[PBEsol ΔSCF on r2SCAN+rVV10 geometries] SiO2(101) (α-cristobalite, single SiOH: 4.9 nm⁻²), surface O atom (bonded to Si, and to Mo of the adsorbate; 0.3 Å below the adsorbate-free surface's top heavy atom) beside the adsorbed product of the step O-MoCl2(OH)2* + H2O → O-MoCl(OH)3* + HCl (earlier: MoCl5 binds at O-H and loses Cl as HCl, then H2O replaces the grafted group's Cl with OH, releasing HCl (twice)), 0.61 nm⁻² coverage (remark: its lab check passed, but had no case like this; the product may have lower forms): O 1s XPS peak position on a binding-energy scale zeroed at the adsorbate-free surface's vacuum level and calibrated with one measured line = 536.64 eV, O 1s binding energy shift relative to the substrate peak = -1.30 eV